Ag4Zn7Ga (P-3m1); DFT (r2SCAN); Ag 4d contribution to N(E_F) in states per eV per Ag atom: 0.035; Zn 3d contribution to N(E_F) in states per eV per Zn atom: 0.006; Ga 4s contribution to N(E_F) in states per eV per Ga atom: 0.10; Ga 4p contribution to N(E_F) in states per eV per Ga atom: 0.30